Calculated properties

With DFT-HSE06, we obtain for F on O's site next to Lu on Hf's site in monoclinic HfO2 [P21/c] (charge +1, spin 1/2, on the O site with 3 Hf at a mean 2.08 Å, about C1 symmetry, nucleus: F with 2 Hf at 2.11 to 2.27 Å and 1 Lu at 2.22 Å, part of the defect, 2.8 Å from the atom with the most spin) (remark: in a test radical the isotropic part was over 25% off the all-electron value) a principal ¹⁹F hyperfine value (smallest in size) of -4.22 MHz, a principal ¹⁹F hyperfine value (middle in size) of -4.56 MHz, a principal ¹⁹F hyperfine value (largest in size) of 9.40 MHz and a core-polarization part of the isotropic ¹⁹F hyperfine coupling of -1.65 MHz. Calculations on chlorine incorporated on the oxygen sublattice next to fluorine incorporated on the oxygen sublattice in baddeleyite (zirconia) (charge -1, spin 1/2, on the O site with 3 Zr at a mean 2.09 Å and the O site with 3 Zr at a mean 2.09 Å, about C1 symmetry, nucleus: F with 3 Zr at 2.16 to 2.35 Å, part of the defect, 4.63 Å from the atom with the most spin) with DFT-HSE06 (remark: this charge is never the stable one; in a test radical the isotropic part was over 25% off the all-electron value) yield a principal ¹⁹F hyperfine value (smallest in size) of 2.08 MHz, a principal ¹⁹F hyperfine value (middle in size) of 2.24 MHz, a principal ¹⁹F hyperfine value (largest in size) of 6.56 MHz and a core-polarization part of the isotropic ¹⁹F hyperfine coupling of -0.69 MHz. Calculations on F on O's site next to Mg on Ti's site in anatase TiO2 [I41/amd] (charge 0, spin 1/2, about C2v symmetry, nucleus: F with 1 Mg at 2.08 Å and 2 Ti at 2.08 Å, part of the defect, 4.25 Å from the atom with the most spin) with DFT-HSE06 (remark: this charge is never the stable one; in a test radical the isotropic part was over 25% off the all-electron value) yield a principal ¹⁹F hyperfine value (smallest in size) of -0.80 MHz, a principal ¹⁹F hyperfine value (middle in size) of -0.96 MHz, a principal ¹⁹F hyperfine value (largest in size) of 1.57 MHz and a core-polarization part of the isotropic ¹⁹F hyperfine coupling of -0.01 MHz.